Simulation summary

At the ωB97X-D3(BJ) level, gaseous W(CO)4(PMe3)⁻ (doublet, anion of: tetracarbonyl(trimethylphosphine)tungsten) shows a Hirshfeld charge on the W atom of -0.10 e, a least positive Hirshfeld charge on one carbonyl ligand of -0.28 e, a most positive Hirshfeld charge on one carbonyl ligand of -0.21 e, a Hirshfeld charge on the trimethylphosphine ligand of 0.10 e, a Hirshfeld spin population on the W atom of 0.38 and a lowest Hirshfeld spin population on one carbonyl ligand of -0.08.